crystal; system; functional; remark; result
amorphous SiO₂ film surface with an areal OH density of 4.1/nm²; "tetrakis(dimethylamido)hafnium adsorbed on a full inhibitor layer of (dimethylamino)dimethyl(octyl)silane (bound by SiMe2(nOct)(NMe2) + H* → SiC10H23* + C2H7N; 2.8 per nm²), less one molecule per cell,, 10 Pa gas pressure, 1.45 nm² cell"; transition-state theory on ωB97M-V//r2SCAN+rVV10; "not checked against measurements; a better pose may have been missed; one patch of a glass that a learned potential made; the reference layer relaxed to a lower form; the slab has a lower form; with estimated vibrations"; log10 of the equilibrium fractional coverage by the intact molecule at 250 °C, ignoring reactions -6.6
TiN (100), bare; "reaction Ru(EtCp)(NC4H4) → C11H12NRu* + H* (by C-H scission, on the surface's metal atoms; Ru(EtCp)(NC4H4) = (ethylcyclopentadienyl)(pyrrolyl)ruthenium) at a full inhibitor layer of acetic acid (bound by AcOH → C2H3O2* + ½ H2; 5.6 per nm²), lateral cell area: 1.78 nm²"; optB88-vdW//r2SCAN+rVV10; "not checked against measurements; from a constrained structure, not a true saddle; its electronic state is in doubt"; "saddle-point energy relative to the isolated reactants 3.71 eV; ΔE‡ (from the adsorbed state) 4.44 eV; TS energy on the inhibited surface relative to that on the uninhibited surface, each at its best site 4.29 eV"
amorphous HfO2 with 6.7 OH per nm²; "reaction [C3H3N2]H* + HfCl4 → [C3H3N2]HfCl3* + HCl at a full inhibitor layer of imidazole (bound by imidazole + OH* → C3H3N2* + H2O; 3.3 per nm²), 1.19 nm² cell"; r2SCAN+rVV10; "an unconfirmed saddle; one patch of a glass that a learned potential made"; "H–Cl distance between the reacting atoms in the transition state 1.42 angstrom; Hf–N distance between the reacting atoms in the transition state 2.35 angstrom; N–H distance between the reacting atoms in the transition state 1.50 angstrom; Hf–Cl distance between the reacting atoms in the transition state 2.69 angstrom"
amorphous Al₂O₃ film surface with an areal OH density of 7.2/nm²; "reaction O-H* + ZnEt2 → O-ZnEt* + C2H6 (ZnEt2 = diethylzinc) at a full inhibitor layer of aniline (bound by aniline + OH* → C6H6N* + H2O; 4.5 per nm²), less one molecule per cell,, 10 Pa gas pressure, 1.11 nm² cell"; transition-state theory on rev-vdW-DF2//r2SCAN+rVV10; "not checked against measurements; one patch of a glass that a learned potential made; the slab has a lower form; with estimated vibrations"; "log k_b (base 10, backward reaction, s⁻¹) at 250 °C -3.4; log10 of the reactive sticking coefficient at 250 °C -11.3"
bare Mo(110); dicarbonyl(cyclopentadienyl)cobalt adsorbed, 1.12 nm² cell, gas at 10 Pa; transition-state theory on optB88-vdW//r2SCAN+rVV10; "not checked against measurements; a structure isn't fully relaxed; the adsorbed molecule has a nearly broken bond"; log10 of the equilibrium fractional coverage by the intact molecule at 250 °C, ignoring reactions 0.0
bare Ru(0001) surface; "reaction Ru(acac)3 → C15H20O6Ru* + H* (by C-H scission; Ru(acac)3 = tris(acetylacetonato)ruthenium), lateral cell area: 1.57 nm²"; rev-vdW-DF2//r2SCAN+rVV10; "r2SCAN+rVV10 missed its lab check on barriers; crowded by its periodic images; the adsorbed molecule has a nearly broken bond"; ΔE‡ (from the adsorbed state) 1.13 eV
bare TaN(100) (cubic, distorted); reaction Mo(C6H6)2 → C12H11Mo* + H* (by C-H scission, on the surface's metal atoms), lateral cell area: 1.54 nm²; RPBE//r2SCAN+rVV10; "r2SCAN+rVV10 missed its lab check on barriers; a lower, reacted state exists; a structure isn't fully relaxed; its electronic state is in doubt; the ideal slab's distortion is peculiar to this cell; the saddle may be that of another motion"; ΔE‡ (from the adsorbed state) 1.46 eV
bare Co(0001) surface; reaction Hf(OiPr)4 → Hf(OiPr)3* + OiPr* (Hf(OiPr)4 = tetraisopropoxohafnium), 10 Pa gas pressure, 1.47 nm² cell; transition-state theory on rev-vdW-DF2//r2SCAN+rVV10; "this method missed its lab check on sticking probabilities; the product can fall back, so it assumes a further step that takes 1 s"; "log10 of the site-normalised net rate (s⁻¹) at 150 °C, parallel reactions not considered 3.8; log10 of the site-normalised net rate (s⁻¹) at 250 °C, parallel reactions not considered 3.5; log10 of the site-normalised net rate (s⁻¹) at 350 °C, parallel reactions not considered 1.1; log10 of the site-normalised net rate (s⁻¹) at 450 °C, parallel reactions not considered -1.3"
amorphous Ta₂O₅ film surface with an areal OH density of 4.7/nm²; reaction Ru(cymene)(chd) → Ru(cymene)* + chd (Ru(cymene)(chd) = (1,3-cyclohexadiene)(p-cymene)ruthenium), lateral cell area: 1.27 nm²; HSE06-D3(BJ)//r2SCAN+rVV10; "r2SCAN+rVV10 missed its lab check on barriers; a lower path may exist; its electronic state is in doubt; one patch of a glass that a learned potential made; the slab has a lower form"; "ΔE‡ (from the adsorbed state) 2.83 eV; saddle-point energy relative to the isolated reactants 1.11 eV"
W(110)-(2×1)-O (0.5 ML, threefold hollow sites); "reaction C4H9S* → C4H8 + S* + H* at a full inhibitor layer of butanethiol (bound by BuSH → C4H9S* + ½ H2; 5.3 per nm²), lateral cell area: 1.70 nm²"; transition-state theory on r2SCAN+rVV10; "this method missed its lab check on layers' densities and losses; with estimated vibrations"; log10 of the product desorption prefactor in s⁻¹ (250 °C) 17.0
disordered RuO2 layer on Ru(0001), with 3.8 OH per nm² (a model of ruthenium's native oxide), carrying the product of MoCl5 → MoCl4* + Cl*; H2 adsorbed, lateral cell area: 1.57 nm²; RPBE//r2SCAN+rVV10; "not checked against measurements; a structure isn't fully relaxed; its electronic state is in doubt; one patch of a glass that a learned potential made; the precursor's own reaction is doubtful"; molecular adsorption energy (negative if bound) 0.03 eV
bare Cu(111) surface; "SiH3(NSi2H6) adsorbed on a full inhibitor layer of butanethiol (bound by BuSH → C4H9S* + ½ H2; 6.1 per nm²), less one molecule per cell,, lateral cell area: 1.48 nm²"; transition-state theory on rev-vdW-DF2//r2SCAN+rVV10; "not checked against measurements; with estimated vibrations"; log10 of the molecular desorption rate constant in s⁻¹ at 150 °C 12.5